DFT results

Q: What does r²SCAN+SOC give for Sc4Rh3Cu (110) [P4/mmm, #123] (6.7-Å-thick slab) (remark: doubtful: it includes the strain energy of another functional's geometry)?
A: The surface energy σ is 1.6 J/m².

Task: estimate the PBEsol result for a (010)-oriented film of Co5Pt6Cu (~11 Å thick ({110} of the parent tetragonal lattice), outermost Co replaced by Ir).
Answer: mean nearest-neighbour distance 2.597 Å, thickness d from the bottommost to the topmost atom 9.643 Å and first-neighbor distance from a substitutional site to the film's host atoms 2.573 Å

Task: estimate the OFR2 result for Nb2VMo [Fm-3m].
Answer: DOS within ~0.4 eV of E_F 1.269 states/eV per atom

Task: estimate the r2SCAN result for L12 Co3Pd (111) (4.1-Å-thick slab).
Answer: surface energy σ 1.9 J/m²